Calculated properties

1. trigonal AlBNP in P3m1, (11-20) facet, 4.7 Å thick film: DFT-HSE06 calculated minimum direct band gap 2.434 eV
2. orthorhombic RbLiBr2 in Immm, (100) facet, 6.4 Å thick film: r2SCAN+D3(BJ) calculated minimum direct band gap 4.517 eV
3. Sr2CN2F2 in P-3m1, (10-11) surface, 9.6 Å film: SCAN+rVV10 calculated minimum direct band gap 3.829 eV
4. In3Al2P4Sb in R3m: DFT (LDA) calculated minimum direct band gap 0.263 eV
5. GaB3N3P in P3m1: rev-vdW-DF2 calculated minimum direct band gap 0.810 eV
6. Ga5N2P2As in Imm2, (100) surface, 5.5 Å film: DFT-HSE06 calculated minimum direct band gap 0.901 eV
7. rhombohedral Y2NiZnO6 in R-3, (11-20) facet, 8.1 Å thick film: vdW-DF2 calculated minimum direct band gap 0.474 eV
8. orthorhombic SnGeTe2 in Fdd2, (100) facet, 19.4 Å thick film: DFT-HSE06 calculated minimum direct band gap 0.558 eV
9. orthorhombic CdHgOSe in Pca21, (100) facet, 10.0 Å thick film: HSE12s+SOC calculated minimum direct band gap 1.244 eV
10. monoclinic CaTl2I4 in C2/m, (100) facet, 13.0 Å thick film: DFT-r2SCAN (remark: doubtful: the cells may differ in a second way, such as a distortion that only some of them made, so their differences needn't come from the stated change) calculated minimum direct band gap 3.218 eV
11. orthorhombic barium metagermanate in P212121, (100) facet, 9.1 Å thick film: HSE12 calculated minimum direct band gap 5.715 eV
12. monoclinic AuSbTe in C2/c: HSE12 calculated minimum direct band gap 0.981 eV
13. monoclinic In2Al3P5 in C2, (100) facet, 8.9 Å thick film: HSEsol calculated minimum direct band gap 1.693 eV
14. orthorhombic Ga3Al2P3Sb2 in Imm2, (100) facet, 6.1 Å thick film: HISS calculated minimum direct band gap 1.292 eV
15. Ag2AlF5, thin film exposing the (010) face, slab thickness of about 14 Å, indexed in the ordered cell, F atoms nearest the surface replaced with H: DFT-PBEsol calculated minimum direct band gap 1.245 eV
16. monoclinic HgC4N2H4Br2 in C2/m, (100) facet, 11.9 Å thick film: HSE12s calculated minimum direct band gap 3.437 eV
17. orthorhombic MgHg2Se3 in Imm2, (010) facet, 12.9 Å thick film: DFT-HSE06 calculated minimum direct band gap 1.590 eV
18. tetragonal Al2BP2As in I-4m2: HSEsol calculated minimum direct band gap 1.561 eV, hole conductivity effective mass (directional harmonic mean) 0.296 m0
19. monoclinic SrGeV2O8 in C2/m, (100) facet, 12.6 Å thick film: DFT-r2SCAN calculated minimum direct band gap 1.509 eV
20. Cs2SnBrI3 in Immm: DFT-HSE06 calculated minimum direct band gap 1.505 eV
21. rhombohedral MgHgI2 in R-3m, (11-20) facet, 10.2 Å thick film: DFT-HSE06 calculated minimum direct band gap 3.376 eV
22. monoclinic Pb5SSe3Te in Cm, (010) facet, 4.3 Å thick film: HISS calculated minimum direct band gap 2.224 eV
23. Mg8SiSn3, thin film exposing the (111) face, slab thickness of about 12 Å: DFT-HSE06 calculated minimum direct band gap 0.672 eV
24. Te2Se in R3m, sheet, 2 layers: DFT (LDA) calculated minimum direct band gap 0.691 eV